Simulation summary

SevenNet-0 (machine-learned potential) run on ZnCd2Al3Bi3Se3 (space group Cm) finished: V/N = 30.5 Å3/atom
LDA run on SnPb₃Te₄ (space group Pm-3m, No. 221) finished: arithmetic mean of the Voigt and Reuss shear moduli = 30.45 GPa, Hill-averaged Young's modulus = 75.95 GPa, highest Γ-point phonon frequency of the simulation cell = 91.22 cm-1, formation energy referenced to the Fm-3m phases of PbTe and SnTe = 4.787 meV per atom, ν (Hill average) = 0.247, polycrystalline P-wave velocity = 3.332 km s⁻¹
B3LYP run on Rb₂MgGeTe₄ (space group I-42m, No. 121), +1.6% biaxial (100) strain at constant perpendicular cell length finished: calculated bandgap energy = 2.02 eV
r2SCAN run on Ca₂Pt₅AuAl₄ (space group Cmmm, No. 65) finished: V/N = 17.9 Å3/atom
SevenNet-l3i5 (machine-learned potential) run on Ti2NbIr (space group P42/mmc) (remark: without LO-TO splitting) finished: ω_max(Γ) = 317 cm-1
r2SCAN run on In2AlGaP3As (space group Cm) finished: shortest Al–X distance (X in the first shell) = 2.394 Å, longest center-to-vertex distance in the Al coordination polyhedron = 2.456 Å
HISS run on Ga₂AlB₂N₅ (space group R3m, No. 160) finished: calculated bandgap energy = 4.78 eV
mTASK run on SnZrPb₂O₇ (space group C2, No. 5) finished: calculated bandgap energy = 0.79 eV
SevenNet-0 (machine-learned potential) run on Nb₂VMo (space group Fm-3m, No. 225) finished: lowest optical-branch frequency at the BZ center (negative for an imaginary mode) = 51.22 cm-1
r2SCAN run on Ag₆SbAsO₈ (space group P23, No. 195) finished: crystal density = 6.738 g/cm³, average nearest-neighbor distance = 2.005 Å, cell length a = 6.210 Å, mean bond length at the As site for 4-fold coordination = 1.706 Å, mean bond length at the Sb site for 4-fold coordination = 1.892 Å
mTASK run on K2P2SO5 (space group Imm2) finished: average electron effective mass = 2.20 m_0
r2SCAN run on Cu₇Ga (space group Fm-3m, No. 225) finished: electron-phonon mass enhancement parameter λ = 0.189, electron mean free path at 300 K = 24.07 nm
rMS-RPBEl run on VMo₂CrO₆ (space group R3, No. 146) finished: V/N = 10.0 Å3/atom
EAM (force field) run on W₂NiAl₃ (space group R-3m, No. 166), under uniaxial strain of -4.5% in the [0001] direction, other dimensions fixed (remark: doubtful: it relaxed to a cell whose proportions differ from the given one's by over 8%) finished: lowest optical-branch frequency at the BZ center (negative for an imaginary mode) = 52.83 cm-1
rev-vdW-DF2 run on GaBP₂ (space group R3m, No. 160) finished: average electron effective mass = 0.32 m_0
r2SCAN run on Sr₃MgN (space group Pm-3m, No. 221) finished: electron-phonon mass enhancement parameter λ = 0.222, electron mean free path at 300 K = 8.128 nm
PET-OMat-S (machine-learned potential) run on CoTe₅ (space group P2/m, No. 10), P = 1 GPa (remark: doubtful; without LO-TO splitting) finished: ω_max(Γ) = 223 cm-1
HSE06 run on Ti₄WRu₃ (space group P4/mmm, No. 123) finished: DOS near EF (about ±0.2 eV) = 0.368 states/eV per atom
PBEsol run on ordered Al₀.₅Ga₀.₅Co (space group Fm-3m, No. 225) (remark: without LO-TO splitting) finished: ω_max(Γ) = 342 cm-1
LDA run on ScSnTe (space group P4/nmm, No. 129), +0.5% (001) biaxial strain finished: DOS near EF (about ±0.2 eV) = 0.503 states/eV per atom, E(ε) − E(0) = 0.621 meV per atom, average in-plane stress (tensile positive) = 0.839 GPa
TPSS run on Zr₃NbN₂ (space group Amm2, No. 38) (remark: doubtful: it includes the strain energy of another functional's geometry) finished: ΔHf = -1.22 eV/atom
HSE06 run on Ca2EuLa3Zn3In3 (space group Imm2) finished: calculated bandgap energy = 0.00 eV
EAM (force field) run on AgTi₄ (space group I4/mmm, No. 139) (remark: without LO-TO splitting) finished: ω_max(Γ) = 270 cm-1
r2SCAN run on KLi₂P (space group Fm-3m, No. 225) finished: V/N = 18.4 Å3/atom